{"formula": "CsRb2Na3As2", "sg": "R-3m", "xc": "r2SCANh", "V/N [Å3/atom]": 38}